DFT results

* amorphous InGaZnO4 with 6.9 OH per nm², band of the Ga-O stretch of O bonded to Ga and Si (mixed with the antisymmetric Si-Cl stretch of Cl bonded to Si; the lower in wavenumber of 2 such; one mode per cell) at the reacting site after the step O-H* + O-Si(SiCl3)Cl2* → (O)2Si(SiCl3)Cl* + HCl (earlier: Si2Cl6 binds at O-H and loses Cl as HCl; SiCl3 = trichlorosilyl), 1.2 nm² cell: rev-vdW-DF2 (remark: one small patch, and a learned potential made the glass; the product may have lower forms) mean bond distance of the stretching bonds 1.864 Å
* α-cristobalite SiO2(101) surface with 4.9 single silanol groups per nm², band of the symmetric N-C stretch of CH2 bonded to C and N (mixed with the rock of CH3 bonded to C; C-C stretch of CH3 bonded to C; one mode per cell) at the reacting site after the step O-H* + Hf(NEt2)4 → O-Hf(NEt2)3* + HNEt2, lateral cell size 1.6 nm²: DFT (PBEsol) (remark: the product may have lower forms) mean bond distance of the stretching bonds 1.475 Å
* hydroxylated monoclinic HfO2(-111), with 2.3 terminal OH and 2.3 bridging OH per nm², band of the O-H stretch of OH bonded to Hf (one mode per cell) at the reacting site before the step O-H* + O-Hf(OH)3* → (O)2Hf(OH)2* + H2O (earlier: HfCl4 binds at O-H and loses Cl as HCl, then H2O replaces the grafted group's Cl with OH, releasing HCl (three times)), 1.3 nm² cell: rev-vdW-DF2 mean bond distance of the stretching bonds 0.963 Å
* otherwise clean Si(111)-2×2 with adatoms, band of the Ge-H stretch of GeH bonded to three Si (one mode per cell) at the reacting site before the step H* + H* → H2(g) (at an adatom and the nearest rest atom (Si-H and Ge-H)), lateral cell size 1.5 nm²: rev-vdW-DF2 mean bond distance of the stretching bonds 1.555 Å
* (0001) face of beta-Si3N4 carrying 6.0 NH2 sites and 6.0 NH sites per nm², band of the antisymmetric Si-N stretch of N bonded to Hf and two Si (one mode per cell) at the reacting site after the step N-H* + HfCl4 → N-HfCl3* + HCl, lateral cell size 1.5 nm²: DFT (PBEsol) (remark: the product may have lower forms) mean bond distance of the stretching bonds 1.708 Å